First-principles data

At the r2SCAN meta-GGA level, Mn segregated to the Σ3 (111)[1-10] symmetric tilt GB in body-centred cubic Mo (taking the place of molybdenum atoms, 1.45 solute atoms per square nanometre) shows a minimum Mn-Mo distance of 2.38 Å, a QTAIM (Bader) atomic charge of the Mn solute of -0.19 e and an extra boundary-normal displacement of the grains compared with the clean boundary (positive = expansion) of -0.09 Å.